Compound; Space group; System; Functional; Result; lab value
TiCoCl6; R3; -; optB88-vdW; maximum spin magnetic moment on a single atom 2.397 μ_B; -
AsGaSe₂Te; R3m; -; PBEsol+D3(BJ); atomic volume 22.1 Å3/atom; -
GaFe₃O₆; R3; -; DFT-PBEsol; formation energy from the elements -1.46 eV/atom; -
WTi₂VO₈; C2/m; biaxial ε∥ = +1%, (010) plane; DFT-PBE; atomic volume 11.1 Å3/atom; -
HfSiC₂; P3m1; at the lattice parameters of TiSiC₂; HSEsol; theoretical min. direct gap 1.327 eV; -
YScTe₂; R-3m; -; DFT-PBEsol; formation energy from the elements -1.26 eV/atom; -
HgCdTe₂; P-4m2; -; PET-OMat-S (machine-learned potential); formation energy from the elements -0.31 eV/atom; -
HgZnSSe; R3m; -; Stillinger-Weber (force field); elastic stiffness constant C44 25.63 GPa; -
AuCuV₂Se₄; P-6m2; pressurized to 15 GPa; SevenNet-0 (machine-learned potential); atomic volume 15.6 Å3/atom; -
AlGa₂P₃; Cc; -; DFT (LDA); mean bond length between the Al site and its 4 nearest neighbours 2.348 Å; -
LaFe4P12; Im-3; +2.25% biaxial strain in the (001) plane; DFT-PBEsol; "ΔE vs. the undeformed cell 16.22 meV per atom; direction-averaged in-plane stress σip (positive for tension) 8.082 GPa"; -
wurtzite CdS; P6₃mc; -; AM05; "Voigt–Reuss–Hill shear modulus 18.47 GPa; VRH-averaged elastic modulus E 50.16 GPa; elastic stiffness constant C11 85.06 GPa; elastic stiffness constant C12 49.30 GPa; elastic stiffness constant C13 41.59 GPa"; shear modulus 15 GPa (hexagonal, 293 K, polycrystal average from single-crystal data), Young's modulus 42 GPa (hexagonal, polycrystal, 293 K), C11 83.1 GPa (wurtzite), C12 58.1 GPa (wurtzite, 300 K), C13 46.16 GPa (hexagonal, single crystal, 298 K)
Co₄B₆O₁₃; I-43m; -; PBE+U; formation energy from the elements -2.36 eV/atom; -
rutile-type TeO₂; -; -; DFT-PBE; bulk modulus B 145 GPa; TeO2 (tetragonal, P41212): bulk modulus 47.35 GPa (298 K, adiabatic, Hill average from single-crystal constants, ultrasonic pulse)
PbSi₂N₄; Pm; -; MACE-MPA-0 (machine-learned potential); formation energy from the elements -0.27 eV/atom; -
InGaBAs₃; P3m1; -; SevenNet-0 (machine-learned potential); bulk modulus B 61 GPa; -